Calculated properties

formula, symmetry, functional, result
BaSrAg3, No. 63, r²SCAN, luminous transmittance of a 10 nm thick film 43 %; bandwidth of hyperbolic dispersion 0.00 eV; average imaginary part of the interband relative permittivity (800–2500 nm) 26
Pt2AuZn8, No. 71, r²SCAN, bandwidth of hyperbolic dispersion 0.00 eV; average imaginary part of the interband relative permittivity (800–2500 nm) 46
KCr3O8, No. 12, r2SCAN+U, VB1–VB2 splitting in the spin channel of the VBM 0.05 eV
PtCuAuZn, Pmmm, r²SCAN, 3d-projected electron count per Zn site in the occupied bands 10; occupied Zn 3d band center relative to the Fermi level -7.58 eV
C6H18Cl2N18NiO4, No. 143, r2SCAN+rVV10, bulk modulus 24 GPa
Cs3Li2UCl9, No. 164, HSE06, calculated direct gap E_g^dir 3.30 eV
Ba3GdTiS6, No. 167, r2SCAN+rVV10, formation energy per atom -2.33 eV atom⁻¹
Ba6Y3Cu6Co3O22, No. 10, r2SCAN+U, Ba 5d contribution to N(E_F) in states per eV per Ba atom 0.020; Y 4d contribution to N(E_F) in states per eV per Y atom 0.002; Cu 3d contribution to N(E_F) in states per eV per Cu atom 0.036; Co 3d contribution to N(E_F) in states per eV per Co atom 0.40; O 2p contribution to N(E_F) in states per eV per O atom 0.092